Simulation summary

crystal; space group; method; result
Zr4Cu2O; Fd-3m; r2SCAN; K0 144 GPa
Ca2RuPtSn4; Amm2; r2SCAN; K0 78 GPa
Ca2CuP; Amm2; r2SCAN; average interband ε₂ between 800 and 2500 nm 11
Ti3TaIn2C2; P3m1; r2SCAN; "elastic constant C11 311 GPa; elastic constant C12 72.1 GPa; elastic constant C13 81.0 GPa; elastic constant C33 272 GPa; elastic constant C44 103 GPa; elastic constant C14 -3.5 GPa"
elpasolite Cs2NaScF6; -; r2SCAN; "average volume of cesium atoms by Bader partitioning 31.3 Å^3; average volume of sodium atoms by Bader partitioning 8.6 Å^3; average volume of scandium atoms by Bader partitioning 8.1 Å^3; average volume of fluorine atoms by Bader partitioning 15.4 Å^3"
V4SiTe4S4; F-43m; r2SCAN; "principal component of the electric field gradient at the tellurium site 41.5 ×10²¹ V/m²; Te quadrupolar asymmetry parameter ηQ 0.02; principal component of the electric field gradient at the sulfur site -3.38 ×10²¹ V/m²; S quadrupolar asymmetry parameter ηQ 0.15; magnitude of the S quadrupole coupling constant 5.68 MHz; highest S NQR frequency 2.85 MHz"
TlZnScF6; Imma; r2SCAN; energy offset between the first and second valence bands 0.41 eV
RaSr2OsO6(O2); P2/m; r2SCAN + SOC; "valence-band spin splitting 0.00 meV; valence-band spin-splitting coefficient α 0.00 eV Å; conduction band spin-splitting energy 0.00 meV; conduction band spin splitting parameter αc 0.00 eV Å"
Ca4NiZn3; Pmm2; r2SCAN; "imaginary dielectric function ε2 (interband only) at 0.5 eV 78; imaginary dielectric function ε2 (interband only) at 0.75 eV 39; imaginary dielectric function ε2 (interband only) at 1 eV 25; imaginary dielectric function ε2 (interband only) at 1.25 eV 17; imaginary dielectric function ε2 (interband only) at 1.5 eV 14; imaginary dielectric function ε2 (interband only) at 2 eV 9.8"
Ra2RuF8; C2/m; r2SCAN; formation energy from the elements -3.17 eV/atom
Sr2GeBr6; P21/c; r2SCAN+rVV10; "mean Bader charge on strontium atoms 1.61 e; mean Bader charge on germanium atoms 0.98 e; mean Bader charge on bromine atoms -0.70 e"
RbYbBr3; Pnma; r2SCAN + SOC; "valence-band spin splitting 0.00 meV; valence-band spin-splitting coefficient α 0.00 eV Å; conduction band spin-splitting energy 0.00 meV; conduction band spin splitting parameter αc 0.00 eV Å"
BiPdScSe3; P21/m; r2SCAN + SOC; "valence-band spin splitting 0.00 meV; valence-band spin-splitting coefficient α 0.00 eV Å; conduction band spin-splitting energy 0.00 meV; conduction band spin splitting parameter αc 0.00 eV Å"
C22H36F8I2N2O2; P-1; r2SCAN+rVV10 shifted to the HSE06 gap; "n(0) 1.61; electronic dielectric constant 2.61; index of refraction at 589 nm 1.64; birefringence in the long-wavelength limit 0.147; birefringence (λ = 589 nm) 0.183; Abbe number 26"
KLi6BiO6; R-3m; r2SCAN; "band gap pressure coefficient 56.3 meV/GPa; calculated volume deformation potential of the band gap aV -5.04 eV; calculated V(∂Eg^dir/∂V) -5.04 eV; B 89.5 GPa"
Cd2ScPaO6; R3; r2SCAN; "Pa 5f electron count per atom (filled states) 1.5; Pa 5f-band center vs. VBM (occupied states) -1.53 eV; O 2p electron count per atom (filled states) 4.9; O 2p-band center vs. VBM (occupied states) -1.75 eV"
C8H8INO4S; P-1; r2SCAN+rVV10; "conduction-band effective mass at 24° from the a axis 3.9 m₀; electron mass 13° off the [110] direction 11 m₀; electron effective mass along a direction 4° from [001] 33 m₀"
YHfAg6; Pmm2; r2SCAN; "C_abs/V of a small sphere in water (400–700 nm) 24 μm²/μm³; C_abs/V of a small sphere in water (700–1350 nm) 6.1 μm²/μm³"
NaCdCrCl6; P-31c; r2SCAN+U+rVV10; energy separation to the next valence band of the same spin 0.00 eV
MgInVCl6; C2; r2SCAN+U+rVV10; average electron effective mass 2.50 m₀
CdH3SI3; Pm; r2SCAN+rVV10; formation energy from the elements -0.32 eV/atom
Cs4RbK3H8; R-3m; r2SCAN+rVV10; "H 1s electron count per atom (filled states) 1.6; H 1s-band center vs. VBM (occupied states) -0.62 eV"
NiPt2Se6; C2/m; r2SCAN+rVV10; "average volume of nickel atoms by Bader partitioning 10.5 Å^3; average volume of platinum atoms by Bader partitioning 17.4 Å^3; average volume of selenium atoms by Bader partitioning 24.9 Å^3"
Ca6Ge5N2; Pmmn; r2SCAN; "principal component of the electric field gradient at the nitrogen site -2.22 ×10²¹ V/m²; N quadrupolar asymmetry parameter ηQ 0.73; magnitude of the N quadrupole coupling constant 1.10 MHz; highest N NQR frequency 1.02 MHz"